DFT results

Compound, Space group, Case, Theory, Remark, Result, lab value
ZrAgAl, -, "(100) surface slab, about 11 Å thick, with Pd for the outermost Ag", HSE06 hybrid DFT, -, work function 3.79 eV, -
famatinite (Cu3SbS4), -, "Na at the Cu position (NaCu) (site 1 of 2), 1 in 12", HSE06 hybrid DFT, doubtful: it includes the strain energy of another functional's geometry, substitution energy -0.96 eV, -
La5RuTe4, I4/m, -, DFT (PBEsol), -, formation energy from the elements -1.28 eV atom⁻¹, -
bromide of Millon's base (Hg2NBr), -, "Se at the Br position (SeBr) (6-fold site), 1 in 8", r2SCAN meta-GGA, -, total spin moment per cell 1 Bohr magnetons; largest local spin magnetic moment μ_spin 0.860 Bohr magnetons, -
Li4SeO5, C2/c, "(001) surface, 7.8 Å film", HSE06 hybrid DFT, -, electron affinity (EA) 1.71 eV, -
orthorhombic Hf3TiNi2Si4, "Amm2, #38", -, DFT (PBEsol), -, N(E) within ~0.4 eV of E_F 0.449 states/eV per atom; isotropic shear modulus μ (Hill approximation) 102.5 GPa; VRH Young's modulus 256.2 GPa; highest phonon frequency at q = 0 for the cell used in the calculation 478.2 cm-1; formation energy referenced to the P4/mbm phases of Ti2NiSi2 and Hf2NiSi2 0.538 meV per atom; Poisson's ratio (Voigt–Reuss–Hill average) 0.250, -
trigonal ordered Cd0.625Zn0.375Se, "P3m1, #156", "neutral Zn self-interstitial (Zn(i)), 48-atom cell, from the pure elements", r2SCAN meta-GGA, -, energy of formation 2.02 eV, -
monoclinic Ti5Nb3CN7, "Cm, #8", "Bi at the Ti position (BiTi) (site 3 of 4), 1 in 10", PET-MAD-S 1.6 (machine-learned potential), -, substitution energy 8.05 eV, -
orthorhombic WMo2Ru5, "Fmm2, #42", -, PET-OMat-S (machine-learned potential), -, isotropic shear modulus μ (Hill approximation) 120.5 GPa; VRH Young's modulus 315.3 GPa; Poisson's ratio (Voigt–Reuss–Hill average) 0.308; v_L (polycrystal) 5.884 km s⁻¹; transverse acoustic velocity v_T in polycrystalline form 3.099 km s⁻¹; elastic Debye temperature θ_D 422.3 K, -
Cu8Ge, I4/mmm, "Co substituting for Cu (next to 10 Cu and 2 Ge), 1 in 24", DFT (PBEsol), doubtful, total spin moment per cell 0.926 Bohr magnetons; largest local spin magnetic moment μ_spin 0.798 Bohr magnetons, -
hexagonal Cr3Fe3GeAs2(10-10) surface, "P-62m, #189", 20.4 Å film, DFT (PBEsol), -, work function 4.27 eV, -
rhombohedral CsRb2Ag3Sb2, "R-3m, #166", -, DFT (PBEsol), -, C33 34.70 GPa; C44 12.10 GPa; highest phonon frequency at q = 0 for the cell used in the calculation 202.5 cm-1; Poisson's ratio (Voigt–Reuss–Hill average) 0.283; v_L (polycrystal) 2.457 km s⁻¹; transverse acoustic velocity v_T in polycrystalline form 1.351 km s⁻¹, -
monoclinic Hg2WO4, "C2/c, #15", "neutral Hg monovacancy (VHg), 28-atom cell", DFT (PBEsol), doubtful: a reported test of magnetic order or of stability may not show what is said of it, max. displacement of host atoms 1.790 Å, -
hexagonal ZrPd2Sb(10-10) surface, "P6_3/mmc, #194", 3.8 Å film, HSE06 hybrid DFT, -, computed energy gap 0.00 eV, -
trigonal Rb2NaRhCl6(10-10) surface, "P-3m1, #164", 6.0 Å film, HSE06 hybrid DFT, -, surface formation energy 0.10 J m⁻², -
YbCd, Pm-3m, -, r2SCAN meta-GGA, -, lattice parameter a 3.743 Å, "a = 3.809 Å (CsCl type, 298 K)"